Simulation summary

AlCdBaF₇ (P2₁/c, monoclinic)
functional: r2SCAN
density: 5.09 g/cm3
crystal binding energy relative to isolated atoms: 4.88 eV atom⁻¹

Ge2TaO6 (P21/c)
functional: r2SCAN
density: 7.68 g/cm3
formation energy ΔEcp relative to the most competing phases: 139 meV/atom
crystal binding energy relative to isolated atoms: 5.76 eV atom⁻¹

Ir₆SrBaNaKGe₆ (Pmm2, orthorhombic)
functional: r2SCAN
density: 9.24 g/cm3
formation energy ΔEcp relative to the most competing phases: 23 meV/atom
crystal binding energy relative to isolated atoms: 5.06 eV atom⁻¹
density of states at the Fermi level: 0.27 per eV per atom

ScCa₂AsS₂ (I4/mmm, tetragonal)
functional: r2SCAN+rVV10
density: 3.34 g/cm3
formation energy ΔEcp relative to the most competing phases: 70 meV/atom
crystal binding energy relative to isolated atoms: 5.10 eV atom⁻¹